Simulation summary

Task: estimate the LAK ΔSCF on r2SCAN geometries result for an In atom (with a share of the trapped electrons; neighbours O at 2.05, 2.10, 2.17 and 2.28 Å; nearest metal In at 2.76 Å; 2.39 Å from the defect) at an O vacancy holding one H (charge -1; as H on metal; the missing O was bonded to 1 In and 2 Zn; nearest metals Zn at 1.9 Å, Zn at 2.2 Å, In at 2.4 Å, In at 2.8 Å and Zn at 3.1 Å) in amorphous InGaZnO_x (In/Ga/Zn molar ratio 2/1/3) (remark: not checked against measurements; a learned potential made the glass; it may ionize in a larger cell; metals trap two of the electrons, and in HSE06 such forms are almost never as stable as charge +1; without the cell's charged background, about 0.2 eV higher per unit of positive charge).
Answer: In 3d core-level binding energy shift relative to the In average in the defect-free film -0.41 eV

Q: What does RPBE//rev-vdW-DF2 give for the dissociation of SiH4* into SiH3* and H* on the Si-terminated C54 TiSi2(111) surface precovered with 10.3 Cl atoms/nm² (1.36 nm² cell) (remark: the surface itself rearranges; the layer rearranges into a lower form than its reference; an adsorbed state may be short-lived; the layer has a lower arrangement that the search missed; counts from the reactant's rearranged layer; the top may be too high, as its layer is in a higher form than the reactant's; may include a further rebuilding of the surface)?
A: The reverse reaction barrier with respect to separately adsorbed products is 1.07 eV.

Task: estimate the PBEsol on rescaled r2SCAN geometries result for the Mn-N pair (Mn on Cu's site and interstitial N) in Cu (space group Fm-3m) (108-site supercell, 1.85 Å apart, sharing 4 host neighbours, N beside 5 Cu) (remark: not checked against measurements).
Answer: binding energy (positive for attraction) 0.801 eV

Task: estimate the r²SCAN result for Te solute atom at an Sb lattice site, coherent TB on (111), in cubic GaSb (space group F-43m) (a rotation twin, charge +1) (remark: not checked against measurements).
Answer: dopant segregation energy at the site closest to the fault plane, taken from the side of the polar fault with the lower dopant energy, negative values meaning segregation is favored -0.022 eV

Q: What does PBE0-D3(BJ)//ωB97X-D3(BJ) give for the dipolar dissociation (DD) channel e⁻ + MoHF5 → H⁻ + [MoF5]⁺ + e⁻ (gas phase) (remark: not checked against measurements)?
A: The thermochemical threshold at 0 K is 10.56 eV.

Q: What does B2GP-PLYP-D3(BJ)//ωB97X-D3(BJ) give for the gas-phase dissociative ionization e⁻ + MeCHO → CH2CHO⁺ (rearranged) + H + 2 e⁻ (parent molecule: acetaldehyde) (remark: this method's mean absolute error is over its lab check's limit)?
A: The thermochemical threshold at 0 K is 13.09 eV.

Task: estimate the PBEsol + transition-state theory with r2SCAN vibrations result for tetragonal W5Si3 (space group I4/mcm) (0.2 at.% excess Si) (remark: the same calculation in r2SCAN missed its lab check on diffusion in compounds; leaves out a mechanism that could be faster; a lower path may exist).
Answer: activation energy for net-transport (non-tracer) diffusion of Si in the basal plane at 300 °C 4.30 eV, log10 of the mass-transport (not tracer) diffusion coefficient of Si in cm²/s at 100 °C in the basal plane -62.8, log10 of the mass-transport (not tracer) diffusion coefficient of Si in cm²/s at 300 °C in the basal plane -42.6 and log10 of the mass-transport (not tracer) diffusion coefficient of Si in cm²/s at 400 °C in the basal plane -36.9

Q: What does r²SCAN give for Ca-doped wurtzite AlN with 6.25% cation substitution and compensating N vacancies on 2.08% of N sites (stress-free, one quasi-random Al45Ca3N47 cell) (remark: the same calculation in r2SCAN+rVV10 missed its lab check)?
A: The ε∞ perpendicular to c is 4.37 and the ε∞ (E ∥ c) is 4.57.

Task: estimate the vdW-DF2 result for HfCp(NMe2)3 adsorbed on Mo(110), with half a layer of O in threefold hollows (2×1) (coverage 0.89 per nm², intact) (remark: not checked against measurements; at best metastable, as a reacted form is lower in r2SCAN+rVV10).
Answer: ΔE_ads (negative means binding) -0.96 eV

Task: estimate the ωB97M-V//r2SCAN+rVV10 result for CF3 adsorbed on Si(100)-(2×1), with one H on each dimer atom (coverage 0.85 per nm², reacted: split into CF2 (on Si) and F (on Si), 1 C-F bond opened) (remark: not checked against measurements; other products may be lower).
Answer: adsorption energy of the reacted state relative to the gas-phase molecule (negative if exothermic) -1.81 eV

Task: estimate the HSE06 at r2SCAN's lattice result for the Si-H pair (Si_C–H_i) in 4H-SiC (4H polytype, charge +1, Cs symmetry, local vibrational mode: the highest of 3, mainly a stretch of Si-H).
Answer: vibrational frequency in the harmonic approximation 2196 cm^-1

Q: What does rev-vdW-DF2 give for bare NiAl(110)?
A: The work function is 4.87 eV.

Q: What does TASK give for an O vacancy near the interface of Al2O3 on Al0.25Ga0.75N(0001) (3.6 Å into the amorphous Al2O3 from interface 1, the Ga face, (0001), of Al0.25Ga0.75N against Al2O3, at a site bonded to 3 Al) (remark: one site in one model; a metastable level in HSE06; includes a wider rearrangement of the stack; not converged with the cell's size; the same calculation in HSE06 missed its lab check)?
A: The defect transition level (+1/0) above EV of Al0.25Ga0.75N is 2.65 eV.

Q: What does r²SCAN give for He in an interstitial position in monoclinic HfO2 (in the lowest form on its migration path) (remark: not checked against measurements)?
A: The lowest principal elastic dipole moment at charge 0 (positive sign: defect expands the lattice) is 2.1 eV, the median of the three elastic dipole tensor eigenvalues for the defect with charge 0 (positive when the crystal tends to expand) is 3.3 eV and the highest principal component of the elastic dipole tensor, P_max (charge state 0, positive for expansion of the host) is 4.9 eV.

Q: What does PBE0-D3(BJ)//ωB97X-D3(BJ) give for the bimolecular gas-phase exchange Ni(CH2CHCH2)2 + BH3 → NiH(CH2CHCH2) + BH2CH2CHCH2 (remark: not checked against measurements)?
A: The ΔrH(298 K) is 115.4 kJ/mol.

Q: What does HSE06 + one-dimensional multiphonon theory give for a Cu-on-Hf substitution in monoclinic HfZrO4 (space group Pc) (net spin 2 μB at charge -1 and 1 μB at charge -2) (remark: the host also self-traps holes; near or past the s-wave limit, so it only shows fast capture; such values missed their lab check badly, and real capture can be far faster)?
A: The hole-capture cross section of the -2 charge state at room temperature, direct multiphonon process is 3.4e-14 cm², the hole-capture cross section of the -2 charge state at 150 K, direct multiphonon process is 4.8e-14 cm², the hole-capture cross section of the -2 charge state at 450 K, direct multiphonon process is 3.1e-14 cm², the nonradiative hole capture coefficient at room temperature, direct multiphonon emission, for a centre initially in charge state -2 is 2.5e-07 cm³/s and the thermal activation energy of σp near 300 K, hole capture by the defect in charge state -2 is -0.01 eV.